First-principles data

(S$_{4}$)(PF$_{6}$)$_{2}$ (#12), compare: mixture by LDA against the same mixture -> energy in LDA above the mixture of its competing phases -27 meV per atom
LaFe$_{2}$Si$_{3}$ (lanthanum iron silicide) (#63) by r²SCAN -> shear modulus 69 GPa, Young's modulus 176 GPa
VMnNi$_{6}$ intermetallic (#225) by r2SCAN+rVV10 -> density 8.68 g/cm³, energy above competing phases 47 meV/atom, cohesive energy 4.90 eV/atom, states at Fermi level 0.61 per eV per atom
thallous iodide (TlI) (#148) by HSE06 -> calculated least direct gap 2.75 eV; vs experiment: TlI (Cmcm): band gap = 2.79 eV
Cu$_{2}$In$_{2}$SiS$_{6}$ (#9) by HSE06 -> net moment 0.00 μB/atom
K$_{6}$Si$_{2}$O$_{7}$ (#14) by r2SCAN+rVV10 -> calculated least direct gap 4.13 eV
PbCdF$_{4}$ (lead cadmium fluoride) (#123) by r²SCAN -> energy of formation -2.50 eV/atom
LiBaRh intermetallic (#166) by r²SCAN (remark: the magnetic order is undecided) -> largest atomic moment 0.51 μB, magnetisation 0.00 T, size of the spin polarisation at Fermi level 0.0 %, lead of parallel spins over the best other order -2 meV per magnetic atom